PBEsol ΔSCF on r2SCAN+rVV10 geometries predicts that a surface Si atom (bonded to 3 Co and 2 Si, and to O of the adsorbate; 0.1 Å above the adsorbate-free surface's top heavy atom) beside intact adsorbed hexafluoroacetylacetone (enol) on Si-terminated bare CoSi2(111) surface (outermost trilayer Si-Co-Si) (adsorbed at a surface density of 0.91 × 10¹⁴ per cm²) (remark: its lab check passed, but had no case like this) has a BE(Si 2p3/2) relative to the Fermi edge with single-line experimental calibration of 99.92 eV and a ΔE_B(Si 2p3/2) relative to the substrate line of 0.34 eV. ωB97M-V without VV10//ωB97X-D3(BJ) gives gaseous Ru(N2) (name: (dinitrogen)ruthenium) a total dipole moment of 2.82 D. RPBE//rev-vdW-DF2 predicts that the Ru(C2H5)(CO)2* fragmentation step giving Ru(C2H5)(CO)* + CO* on an Ru(10-11) slab has an E_TS − E_IS, with the adsorbed reactant as initial state of 0.01 eV. r2SCAN ΔSCF predicts that a Ga atom (neighbours O at 1.86, 1.89, 1.94, 2.07 and 2.08 Å; nearest metal Ga at 3.05 Å; 2.65 Å from the defect) at interstitial H (charge +1; as a hydroxyl; nearest metals Ga at 2.4 Å, Ga at 2.7 Å, Zn at 2.7 Å, Ga at 2.8 Å and Ga at 3.2 Å) in amorphous InGaZnO4 (remark: not checked against measurements; a learned potential made the glass; includes a lasting rearrangement of the glass; without the cell's charged background, about 0.2 eV higher per unit of positive charge) has a Ga 2p BE shift vs. mean Ga BE of the defect-free film of 0.45 eV. rev-vdW-DF2//r2SCAN+rVV10 predicts that the reaction HfCl4 → HfCl3* + Cl* on amorphous Al2O3 with 7.2 OH per nm² (1.11 nm² cell) (remark: not checked against measurements; one patch of a glass that a learned potential made; other bonds change too; the product is barely a minimum; the slab has a lower form) has an energy of the adsorbed products relative to the separated reactants of -2.07 eV. DD-r2SCAN predicts that the Ta_i defect in silicon (spin-polarized, total moment 2 μB at charge state +1 and 1 μB at charge state 0) (remark: the spin is unsure; such barriers missed their lab check, and real ones can be far lower) has a nonradiative electron capture barrier in the Marcus approximation, charge state +1 before capture of 0.72 eV and a Marcus barrier for valence-band hole capture by the 0 charge state of 0.83 eV. RPBE//r2SCAN+rVV10 gives the etch step *InF2 + HF(g) → *InF2-F + H (on 1 As) (HF splitting its H-F bond; once the site has reacted with 2 HF) on In0.5Ga0.5As(110) at zero adsorbate coverage (periodic surface cell, 1.46 nm² in area) (remark: not checked against measurements; the alloy is an ordered stand-in) a reaction energy referenced to the separated reactants of -0.25 eV. transition-state theory on optB88-vdW//r2SCAN+rVV10 (no better than guessing on published processes) gives the initial uptake of HfCl4 after the inhibitor CF3COOH (100 Pa; a layer with a one-molecule gap in each cell wherever it stays) on clean W(110) vs. a-Si3N4, σ(NH2) = 4.3 nm⁻², σ(NH) = 4.3 nm⁻² (precursor partial pressure 10 Pa) (remark: r2SCAN+rVV10 missed its lab check on sticking probabilities; first steps on ideal surfaces, not a film's selectivity; one patch of a glass that a learned potential made; the limits are for a further step that takes 1 s or no time; the slab has a lower form; this approach missed its lab check on selectivity; uptake on Si3N4 may be too high; uptake on W(110) is rough) a lower bound on the base-10 logarithm of the uptake rate on W(110) relative to Si3N4 at 350 °C of 0.4 and an upper limit of log10 of the uptake rate on W(110) over that on Si3N4 at 350 °C of 3.8.